Within PET-MAD-S 1.6 (machine-learned potential), francium selenide (Fr2Se3) [Cmc2_1] is found to have a lowest optical phonon frequency at Γ (imaginary shown as negative) of 13.64 cm^-1.